Hf2ScMn3Ge3 (space group Amm2) / DFT-PBEsol / enthalpy of mixing ΔH_mix from the P-62m end members ScMnGe and HfMnGe: -5.596 meV atom⁻¹ / Poisson's ratio (Hill): 0.220 / polycrystalline longitudinal sound velocity: 4.843 km s⁻¹ / S-wave velocity of the polycrystalline material: 2.902 km s⁻¹ / Debye characteristic temperature from elastic data: 383.3 K